Simulation summary

## PdSe (P63/mmc), (11-20) surface, 7.6 Å film
LDA results
remark: doubtful: it includes the strain energy of another functional's geometry
E_surf: 0.84 J/m²

## Hg2MgSeTe2(100) surface (No. 119), 9.2 Å film
PET-OMAD-S (machine-learned potential) results
E_surf: 0.21 J/m²

## CaZn2AsSb(11-20) surface (No. 156), 8.5 Å film
PBEsol results
E_surf: 0.58 J/m²

## TaGeSi (P3212), (0001) surface, 13.4 Å film
LDA results
remark: doubtful: it includes the strain energy of another functional's geometry
E_surf: 2.42 J/m²